Simulation summary

## WMoS3Se (P3m1), -1.5% biaxial strain in the (0001) plane, other dimensions held
HSE06@PBE results
calculated band gap: 1.2 eV

## Sb2Se2Te (R-3m), +3% biaxial strain in the (0001) plane
PBE+D3 results
energy relative to the unstrained cell: 12.35 meV/atom
mean in-plane stress, positive in tension: 2.119 GPa